With r2SCAN+rVV10, we obtain for K2SeBr2Cl4 (space group I4/m) a density of 3.07 g/cm³, an energy above competing phases of 2 meV/atom and a cohesive energy of 2.67 eV/atom.
With r2SCAN+rVV10, we obtain for Rb₂CuRhBr₆ (space group I4) a density of 4.99 g/cm³, an energy above competing phases of 27 meV/atom and a cohesive energy of 3.14 eV/atom.
Calculations on K₂PdC₂ (space group Immm) with r²SCAN yield a density of 2.84 g/cm³, an energy above competing phases of 49 meV/atom and a cohesive energy of 4.22 eV/atom.
Calculations on Na2TmTl5 (space group P4/mmm) with r²SCAN yield a density of 9.62 g/cm³, an energy above competing phases of 39 meV/atom and a states at Fermi level of 0.43 per eV per atom.